First-principles data

Within PET-MAD-S 1.6 (machine-learned potential), RbLiCdF6 (#149) is found to have an elastic stiffness constant C44 of 13.43 GPa, a Poisson's ratio from the Hill-averaged bulk and shear moduli of 0.302, a v_L (polycrystal) of 3.417 km s⁻¹, a transverse elastic wave velocity in the polycrystal of 1.820 km s⁻¹ and a Debye characteristic temperature from elastic data of 235.0 K.
Within DFT-LDA, Cu2CdGeS3Se (#8) (remark: doubtful: the gap is so narrow that the bands may be inverted) is found to have a reciprocal of the direction-averaged inverse hole effective mass of 0.439 m_0.
Within GFN1-xTB (tight binding), GaAl2BP4 (R3m) is found to have a wavenumber of the lowest-lying optical phonon at the Brillouin zone centre (negative if imaginary) of 65.50 cm-1.
Cu2AlGaCl8 (C2) was studied in PET-OMat-S (machine-learned potential), where its transverse elastic wave velocity in the polycrystal equals 1.433 km s⁻¹ and its Debye characteristic temperature from elastic data equals 155.3 K.